Computed values

compound	case	functional	remark	unrelaxed trap level (+1 → 0, initial-state geometry) above the valence band top of amorphous InGaZn4O7 [eV]	Franck-Condon relaxation energy in charge state 0 after the vertical transition from +1 [eV]	unrelaxed trap level (0 → +1, initial-state geometry) above the valence band top of amorphous InGaZn4O7 [eV]	Franck-Condon relaxation energy in charge state +1 after the vertical transition from 0 [eV]	mass-weighted atomic displacement on charge capture or emission, ΔQ (+1/0) [amu^½ Å]
an O vacancy near the interface of amorphous Al2O3 on amorphous InGaZn4O7	5.0 Å into the amorphous InGaZn4O7 from interface 2, at a site bonded to 1 Ga + 3 In + 1 Zn	HSE06 hybrid DFT	one site in one model; a metastable level; the glass itself may hold the carrier; this method missed its lab check; includes rebonding	3.03	0.74	1.15	1.14	14.9